Simulation summary

PBE run on SrBr2 [Pnma], (100) surface, 17.3 Å film finished: surface energy per unit area = 0.10 J/m2
PBE run on GaAlAsP [Cm], (010) surface, 11.8 Å film (remark: doubtful: it includes the strain energy of another functional's geometry) finished: surface energy per unit area = 0.72 J/m2
PBEsol run on W2Ti [Fmmm], (100)-oriented surface, 7.8 Å thick film finished: surface energy per unit area = 3.34 J/m2
PET-OMAD-S (machine-learned potential) run on cesium hexafluoroarsenate [R-3], (11-20)-oriented surface, 3.7 Å thick film finished: surface energy per unit area = 0.08 J/m2
PBEsol run on CaF2 [Fm-3m], (111) surface, 9.4 Å film finished: surface energy per unit area = 0.42 J/m2; vs experiment: surface energy = 0.45 J/m² (fluorite, single crystal, (111) face, cleavage)
r2SCAN run on rock-salt SrO [Fm-3m], (110) surface, 9.1 Å film (remark: doubtful: it includes the strain energy of another functional's geometry) finished: surface energy per unit area = 1.37 J/m2
PBE run on Zr3CN2 [Immm], (010)-oriented surface, 6.9 Å thick film finished: surface energy per unit area = 1.44 J/m2
PBEsol run on L10 ZnNi [P4/mmm], (110)-oriented surface, 11.5 Å thick film (remark: doubtful: it includes the strain energy of another functional's geometry) finished: surface energy per unit area = 1.94 J/m2